hybrid DFT (HSE06) gives the H–La complex (H(i)–La(Zr)) in monoclinic ZrO2 (charge -1, spin 1/2, about C1 symmetry, nucleus: Zr with 7 O at 2.09 to 2.27 Å, 3.32 Å from the atom with the most spin) (remark: hardly checked against measurements for such a metal; this charge is never the stable one; much of the isotropic part may be the PAW potential's error; the isotropic part is numerically unsure by about 3 MHz; the orbital term is left out, and may be large; the isotropic part lacks core polarization) a ⁹¹Zr isotropic hyperfine coupling constant of 23.0 MHz.